Calculations on Sc4BiSe3 (Fmmm) with MS-PBEl yield a DOS near EF (about ±0.4 eV) of 0.560 states/eV per atom.

Calculations on Mo2WMn6Si3 (C2/m) with r2SCAN yield a DOS near EF (about ±0.4 eV) of 0.491 states/eV per atom.

With rev-vdW-DF2, we obtain for TaSn3S2Se6 (P3m1, #156) a DOS near EF (about ±0.4 eV) of 0.242 states/eV per atom.

With HSE06, we obtain for Cu2HgGeTe4 (Ama2) a DOS near EF (about ±0.4 eV) of 0.250 states/eV per atom.